First-principles data

[r2SCAN] orthorhombic N5Ti2Zr3 (010) surface in Immm, t_film = 6.7 Å: average nearest-neighbor distance ⟨dNN⟩ = 2.151 Å, slab thickness between the outermost nuclei = 4.725 Å, closest atom–atom distance = 2.012 Å
[PBEsol] tetragonal Al2Fe2Ir2MnTi in P-4m2: electronic density of states near the Fermi level (within about 0.4 eV) = 0.499 states/eV per atom, spin polarization around the Fermi energy = 76.17 %, maximum atom-resolved spin moment = 2.750 Bohr magnetons
[LDA] Mo9NiSi6 in C2, neutral Mo vacancy (6-fold site), 32-atom cell, from the pure elements (remark: doubtful: it includes the strain energy of another functional's geometry): E_f = 1.04 eV
[PBEsol+DMFT] CoRh2, (0001) slab, slab thickness ca. 13 Å, Miller indices {111} referred to the underlying cubic lattice: maximum dynamically screened moment of a d shell in the paramagnetic state = 0.854 Bohr magnetons, highest instantaneous on-site magnetic moment of the d electrons = 1.666 Bohr magnetons, effective mass enhancement = 1.793
[r2SCAN] tetragonal Co4Ga5Rh in P4/mmm: unit-cell parameter a = 2.902 Å, c = 14.28 Å
[BLYP] orthorhombic CaIn2LaNi4 in Pmm2, neutral antisite La on the In sublattice (site 1 of 2), 32-atom simulation cell: electronic density of states near the Fermi level (within about 0.4 eV) = 0.729 states/eV per atom
[HSE03] GaAlBAs3 in Imm2, (010) surface, 11.3 Å film (remark: doubtful: it includes the strain energy of another functional's geometry): surface energy per unit area = 0.69 J/m^2
[HSE06] S6SnTiZr, neutral Sn vacancy in a sheet, 36-atom simulation cell: theoretical largest energy gap near the Fermi level = 1.528 eV, theoretical energy gap between occupied and unoccupied states = 1.528 eV
[r2SCAN] triclinic NaO5PTe in P-1: median photon energy of the optical transitions = 9.200 eV
[HSE06] trigonal Br2Sr2Te (11-20) surface in P-3m1, t_film = 9.5 Å: theoretical band gap = 3.59 eV
[PET-MAD-S 1.6 (machine-learned potential)] tetragonal AgPt3 in I4/mmm, Mg on the Ag site, 1 of 8 replaced: substitution energy = -2.29 eV
[r2SCAN] tetragonal AgGaHg2Se4 in I-42m, Bi on the Hg site, 1 of 8 replaced: unit-cell parameter a = 6.138 Å, c = 11.86 Å, mean distance between the dopant and its 4 nearest neighbours = 2.843 Å, per-atom volume change ΔV/V0 = 2.595 %